formula; space group; case; functional; remark; result
MnTe; P63/mmc, no. 194; -; PBEsol; doubtful; near-Fermi-level density of states (DOS, window half-width ≈ 0.2 eV) 0.378 states/eV per atom
SnSiGe2; P3m1, no. 156; -; optB86b-vdW; doubtful: it includes the strain energy of another functional's geometry; formation enthalpy 0.10 eV per atom
SnZrMg14; Amm2, no. 38; -; MACE-MPA-0 (machine-learned potential); -; formation enthalpy -0.03 eV per atom
Ba2TiZrO6; P4/mmm; at 1.5 GPa; rigid-ion Morse (force field); -; average volume per atom 13.7 Å^3/atom